First-principles data

| formula | symmetry | method | result |
|---|---|---|---|
| NiPt | Cmcm | r²SCAN | states at Fermi level with spin-orbit coupling 1.08 per eV per atom; cohesive energy with spin-orbit coupling 4.88 eV/atom |
| Cu3Pt12Rh | P4/mmm | r²SCAN | states at Fermi level with spin-orbit coupling 0.94 per eV per atom; cohesive energy with spin-orbit coupling 5.02 eV/atom |
| Ir2Hf2Mg | P4/mbm | r²SCAN | states at Fermi level with spin-orbit coupling 0.53 per eV per atom; cohesive energy with spin-orbit coupling 6.09 eV/atom |
| Cu2IrNi5 | Immm | r²SCAN | states at Fermi level with spin-orbit coupling 0.96 per eV per atom; cohesive energy with spin-orbit coupling 4.59 eV/atom |
| Ga5CuIr6 | Cmmm | r²SCAN | states at Fermi level with spin-orbit coupling 0.21 per eV per atom |
| Fe4NbTa | F-43m | r²SCAN | states at Fermi level with spin-orbit coupling 0.98 per eV per atom; cohesive energy with spin-orbit coupling 5.43 eV/atom |
| Pd2Au5Zn5 | C2/m | r²SCAN | states at Fermi level with spin-orbit coupling 0.31 per eV per atom |
| AlW2V | P42/mmc | r²SCAN | states at Fermi level with spin-orbit coupling 0.38 per eV per atom; cohesive energy with spin-orbit coupling 5.99 eV/atom |
| Ti2PaLi3Te6 | C2/m | r2SCAN+rVV10 | states at Fermi level with spin-orbit coupling 0.08 per eV per atom |
| Nb2Ta2BaO6 | P4/mmm | r²SCAN | states at Fermi level with spin-orbit coupling 0.17 per eV per atom |
| IrCu2Zn | P4/mmm | r²SCAN | states at Fermi level with spin-orbit coupling 0.45 per eV per atom; cohesive energy with spin-orbit coupling 4.01 eV/atom |
| Hg2Rb5F12 | C2/m | r²SCAN | states at Fermi level with spin-orbit coupling 0.22 per eV per atom |
| AmPN3 | C2221 | r²SCAN | states at Fermi level with spin-orbit coupling 0.09 per eV per atom |
| PdAuIn4 | P4/mmm | r²SCAN | states at Fermi level with spin-orbit coupling 0.31 per eV per atom |
| ZnRuTa | Cmcm | r²SCAN | states at Fermi level with spin-orbit coupling 0.36 per eV per atom; cohesive energy with spin-orbit coupling 5.32 eV/atom |
| RuNpCu2O8 | Cmmm | r²SCAN | states at Fermi level with spin-orbit coupling 0.18 per eV per atom |